Crystal & Space group & Functional & Calculated minimum direct band gap [eV] \\
\hline
C12H4F4Br2O2 & P-1, no. 2 & r2SCAN+D4 & 1.516 \\